{"compound": "CdGa2GeN4", "space_group": "I-4", "system": "+1.5% biaxial strain in the (001) plane", "method": "DFT-PBEsol", "electron effective mass m* [m0]": 0.12}
{"compound": "W3SSe5", "system": "freestanding sheet", "method": "HSE06@PBE", "remark": "doubtful", "ionization potential (IP) [eV]": 5.26}